* TiTaAl2 intermetallic [C2/m, No. 12]: DFT (LDA) density of states within about 0.4 eV of the Fermi energy 0.621 states/eV per atom, VRH shear modulus G 73.36 GPa, polycrystalline Young's modulus (Hill) 189.1 GPa, Poisson's ratio νH in the Hill approximation 0.289, longitudinal wave velocity of the polycrystalline aggregate 5.729 km s⁻¹, vt (polycrystal) 3.121 km s⁻¹
* MgSc2GeO6 [P21/c]: DFT-r2SCAN (remark: without LO-TO splitting) highest-frequency Γ mode without LO–TO splitting 713 1/cm
* sodium aluminum silicide (NaAlSi) [P4/nmm, No. 129]: DFT-r2SCAN bulk modulus K 44 GPa
* Hf4SSe7 [Cm, No. 8], (100) plane strained biaxially by -2.4%: rev-vdW-DF2 computed electronic band gap 0.0 eV
* GeSi2 [P3m1, No. 156], uniaxially strained by -1% along [0001]: DFT-PBEsol cell volume per atom 21 Å³/atom
* Cd3S2Se [R3, No. 146]: DFT-r2SCAN cell volume per atom 27 Å³/atom
* SnSi3O8 [P2/m, No. 10], uniaxially strained by +1.5% along [001]: DFT-PBEsol εs 12
* chromium manganese gallium nitride (CrMn2GaN) [P4/mmm, No. 123], P4/mmm-ordered, unlike-pair fraction 33%: DFT (LDA) E_form -0.5 eV per atom
* VTl2CS [P-6m2, No. 187], FM spin arrangement: DFT (LDA) density of states within about 0.4 eV of the Fermi energy 0.593 states/eV per atom, electron spin polarization in an energy window around EF 19.93 %
* lithium cadmium germanide (Li2CdGe) [Fm-3m, No. 225]: DFT-PBEsol density ρ 5.179 g/cm^3, ⟨dNN⟩ 2.746 angstrom, unit-cell parameter a 6.342 angstrom, average distance from the Ge site to its 8 nearest neighbors 2.746 angstrom
* scandium indium nitride (ScInN2) [R-3m, No. 166]: DFT-PBE frequency of the lowest Γ-point optical mode (negative values denote imaginary frequencies) 98.93 1/cm, mean clamped-ion dielectric constant 9.971, zero-frequency electronic refractive index (directional average) 3.158
* zirconium titanium selenide (ZrTiSe4), ultrathin sheet: DFT (LDA) (remark: doubtful) density of states within about 0.2 eV of the Fermi energy 0.186 states/eV per atom
* HgZn2CdSe2Te2 [Cmm2, No. 35], under +6.75% shear between [010] and [100]: DFT-PBE energy difference ΔE with respect to the unstrained lattice 4.679 meV/atom, shear component of the stress tensor 0.748 GPa
* Sn2GeSi5 [Cm, No. 8], uniaxially strained by -2% along [100]: MACE-MPA-0 (machine-learned potential) energy difference ΔE with respect to the unstrained lattice 2.743 meV/atom, uniaxial tensile stress (negative in compression) -1.820 GPa
* TiHfBiLiO6 [F-43m, No. 216]: MACE-MPA-0+D3(BJ) (machine-learned potential) cell volume per atom 13 Å³/atom
* SiSn [P63/mmc, No. 194]: r2SCAN+D3(BJ)-ATM longitudinal wave velocity of the polycrystalline aggregate 4.441 km s⁻¹, vt (polycrystal) 2.264 km s⁻¹, Debye temperature ΘD from the average sound velocity 268.7 K